Computed values

Sc$_3$Al (P6$_3$/mmc), face: (1 0 0), element: Al | DFT (r2SCAN) | surface energy of the lowest termination of (100): 1.38 J/m² | share of Al in (100) as seen from above: 26 %